Simulation summary

crystal	space group	case	functional	remark	result	measured
1T-CrTe2	P-3m1	sheet, 3 layers	DFT-HSE06	-	computed bandgap energy 0.0 eV	-
ordered In0.5Ga0.5Se0.5Te0.5	-	neutral antisite Te on the Se sublattice in a sheet, supercell size: 36 atoms, reference: pure elements	SevenNet-l3i5 (machine-learned potential)	-	formation energy E_f 0.4 eV	-
Ta2V (001)	Fmmm	film 6.6 angstroms in thickness	MACE-MPA-0 (machine-learned potential)	-	specific surface energy 2.3 J m⁻²	-
L12 Mg3Sn	-	neutral antisite Sn on the Mg sublattice, 32-atom supercell, Sn-rich conditions	LAK	doubtful: it includes the strain energy of another functional's geometry	formation energy E_f 0.3 eV	-
TaW2 (10-10)	P-3m1	film 7.9 angstroms in thickness	DFT-PBEsol	doubtful: it includes the strain energy of another functional's geometry	specific surface energy 3.7 J m⁻²	-
AlCl3 (aluminum chloride)	Pm-3m	-	DFT-PBEsol	-	computed bandgap energy 0.7 eV	-
CdHgSe3Zn (11-20)	P3m1	film 4.2 angstroms in thickness	DFT-PBE	doubtful: it includes the strain energy of another functional's geometry	specific surface energy 0.1 J m⁻²	-
B2CoFe (100)	Pmn21	film 4.5 angstroms in thickness	DFT-PBE	-	work function Φ 5.1 eV	-
ordered Mg0.5Zn0.5O	Pmc21	substitutional Al impurity at the Zn site, 1/8 substitution	DFT-PBEsol	-	computed maximum bandgap in the neighbourhood of the Fermi energy 1.990 eV; computed electronic gap between occupied and empty levels 0.000 eV	Mg0.5Zn0.5O (alloy): band gap = 4.5 eV (film, metastable solid solution)
As3Ga2In2N	Pm	-	DFT-PBEsol	-	volumetric mass density 5.786 g/cm^3; nearest-neighbor distance averaged over all atoms 2.262 Å; unit-cell parameter a 6.415 Å; lattice constant b 3.942 Å; unit-cell parameter c 6.899 Å; β angle of the conventional unit cell 90.39 deg	-
ordered Al0.75Ga0.25Sb0.5As0.5	Fmm2	-	DFT-PBE	-	volumetric mass density 4.216 g/cm^3; nearest-neighbor distance averaged over all atoms 2.558 Å; unit-cell parameter a 8.454 Å; lattice constant b 8.463 Å; unit-cell parameter c 11.98 Å; avg. distance from Al to its 4 NNs 2.591 Å	-
ordered InP0.5As0.25Sb0.25 (010)	Cm	film 8.7 angstroms in thickness	PET-OMAD-S (machine-learned potential)	-	specific surface energy 0.5 J m⁻²	-